Calculated properties

a-HfO₂:OH (6.7 per nm²) with Ru(chd)(CO)₂* from the Ru(chd)(CO)₃ → Ru(chd)(CO)₂* + CO step, reaction Ru(chd)(CO)2* + H2 → Ru(chd)(CO)(H2)* + CO, cell footprint 1.19 nm²
functional: HSE06-D3(BJ)//r2SCAN+rVV10
remark: not checked against measurements; one patch of a glass that a learned potential made
activation barrier from the adsorbed state: 1.54 eV
transition-state energy referenced to the reactants at infinite separation: 1.42 eV
energy change of reaction from isolated reactants to adsorbed products: 1.36 eV
reaction energy from the separated reactants to the separated products: 1.49 eV
by-product desorption energy: 0.12 eV

pristine W(110), reaction [C6H5N]H* + AlMe2(OiPr) → [C6H5N]AlMe(OiPr)* + CH4 (AlMe2(OiPr) = isopropoxodimethylaluminium) at a full inhibitor layer of aniline (bound by aniline → C6H6N* + ½ H2; 2.7 per nm²), cell footprint 1.48 nm²
functional: rev-vdW-DF2//r2SCAN+rVV10
remark: not checked against measurements
transition-state energy referenced to the reactants at infinite separation: 0.17 eV
activation barrier from the adsorbed state: 1.23 eV
energy change of reaction from isolated reactants to adsorbed products: -1.27 eV
reaction energy from the separated reactants to the separated products: -1.09 eV

amorphous SiO₂ with 4.1 Si-CH₃ groups/nm², tetrakis(ethylmethylamido)hafnium adsorbed, supercell area 1.45 nm², p_gas = 10 Pa
functional: transition-state theory on optB88-vdW//r2SCAN+rVV10
remark: not checked against measurements; one patch of a glass that a learned potential made; the slab may have a lower form
log10(θ) at adsorption-desorption equilibrium for the intact molecule, 250 °C, reactions ignored: -4.5

bare TiN(100), reaction [C4H9S]* + MoO2Cl2 → Cl* + [C4H9S]MoO2Cl at a full inhibitor layer of butanethiol (bound by BuSH → C4H9S* + ½ H2; 5.6 per nm²), 1.78 nm² cell, gas at 10 Pa
functional: transition-state theory on r2SCAN+rVV10
remark: not checked against measurements; from a constrained structure, not a true saddle; the reference layer relaxed to a lower form; the top may be a constrained point on the way into the layer; with estimated vibrations
kB T² d ln k/dT for the reaction from the adsorbed state at 400 °C: 1.53 eV
log10 of the rate constant from the adsorbed state in s⁻¹ at 400 °C: 0.7
log10 of the fraction of impinging molecules that react at 400 °C: -13.9

Ru(0001), with a quarter layer of O in hcp hollows (2×2), MoO2Cl2 adsorbed on a full inhibitor layer of butanethiol (bound by BuSH → C4H9S* + ½ H2; 5.7 per nm²), 1.76 nm² cell
functional: optB88-vdW//r2SCAN+rVV10
remark: not checked against measurements
E_ads of the molecule (negative = bound): -0.66 eV

pristine Cu(111), reaction HfCp(NMe2)3 → C11H22HfN3* + H* (by C-H scission; HfCp(NMe2)3 = (cyclopentadienyl)tris(dimethylamido)hafnium) at a full inhibitor layer of thiophene (bound by thiophene → C4H3S* + ½ H2; 4.7 per nm²), supercell area 1.48 nm², p_gas = 10 Pa
functional: transition-state theory on r2SCAN+rVV10
remark: not checked against measurements; a product has no bond to the surface, and might desorb; with estimated vibrations
log10(k_rev/s⁻¹) at 250 °C: 6.5